First-principles data

crystal, space group, theory, states at the Fermi level [per eV per atom]
NbVWMo₃, "P2₁/m, monoclinic", r²SCAN, 0.50
Sr₃Ce₂PaN₆, "C2/m, monoclinic", r²SCAN, 0.63
PdAg₄Au₄, "I4/mmm, tetragonal", r²SCAN, 0.27
RhIrZnSn, "F4̄3m, cubic", r²SCAN, 0.52